{"compound": "m-HfO2(001) between two TaN(001) contacts", "system": "Cl on O's site (2.2 Å into the monoclinic HfO2(001) from the electrode's outer plane; nearest its centre are Cl at 0.0 Å, Ta at 2.5 Å and Hf at 2.5 Å) in a stack", "method": "PBEsol on r²SCAN geometries", "remark": "atoms' shifts narrowly missed their lab check; one small model of the interface; the stack has a lower, rebuilt form", "defect-induced Ta 4f core-level binding-energy shift without final-state effects, for an individual atom 3.5 Å from the defect centre [eV]": 0.19, "defect-induced Hf 4f core-level binding-energy shift without final-state effects, for an individual atom 3.5 Å from the defect centre [eV]": 0.19, "defect-induced ΔEB(O 1s) (initial state, one atom 3.6 Å from the defect center, lower of 2 distinct values there) [eV]": 0.11, "defect-induced O 1s core-level binding energy shift (initial-state approximation, single atom at 3.6 Å from the defect centre, higher-valued of 2 groups there) [eV]": 0.17}